First-principles data

Ga5InAs2Sb4 (space group P3m1), neutral Ga vacancy defect (site 4 of 5), 36-atom cell, from the pure elements by DFT-PBEsol (remark: doubtful) => energy of formation 1.93 eV
WMoSeTe3 (space group P3m1), neutral W-on-Te antisite (site 2 of 3), 24-atom cell, from the pure elements by DFT-PBEsol (remark: doubtful: it includes the strain energy of another functional's geometry) => energy of formation 4.54 eV
Zn3SeTe2 (space group P3m1), neutral Zn vacancy defect (site 4 of 6), 36-atom cell, from the pure elements by DFT (LDA) (remark: doubtful: it includes the strain energy of another functional's geometry) => energy of formation 2.19 eV
ordered Sn0.25Ge0.25Si0.5O2 (space group C2/m), neutral O vacancy defect (next to 1 Ge, 1 Si and 1 Sn), 36-atom cell, from the pure elements by WC (remark: doubtful: it includes the strain energy of another functional's geometry) => energy of formation 3.61 eV
VNb2CN2 (space group I4/mmm), neutral vanadium vacancy defect, 30-atom cell, from the pure elements by PET-OMat-S (machine-learned potential) => energy of formation 1.65 eV
WTaTe4 (space group P-6m2), neutral W interstitial, 24-atom cell, from the pure elements by DFT-PBEsol (remark: doubtful: it includes the strain energy of another functional's geometry) => energy of formation 2.30 eV
half-Heusler FeTaSb, neutral Sb on the Fe site, 24-atom cell, from the pure elements by SevenNet-l3i5 (machine-learned potential) => energy of formation 4.24 eV
ordered W0.25Mo0.75STe (space group P3m1), neutral Te vacancy defect (site 3 of 4), 36-atom cell, from the pure elements by DFT-PBEsol (remark: doubtful: it includes the strain energy of another functional's geometry) => energy of formation 2.34 eV
AgI (space group I-4m2), neutral Ag vacancy defect, under +3% of biaxial strain in the (001) plane, 32-atom cell, Ag-rich by optB86b-vdW (remark: doubtful: it includes the strain energy of another functional's geometry) => energy of formation 0.60 eV
WSiC2 (space group P3m1), neutral C on the W site (site 2 of 2), 32-atom cell, from the pure elements by PET-OMat-S (machine-learned potential) => energy of formation 2.06 eV
GaTi2C MAX phase, neutral O interstitial, 32-atom cell, from the pure elements by SevenNet-0 (machine-learned potential) => energy of formation -2.61 eV
AlB2-type TiB2, neutral N interstitial, 24-atom cell, Ti-rich by PET-OMAD-S (machine-learned potential) => energy of formation 3.81 eV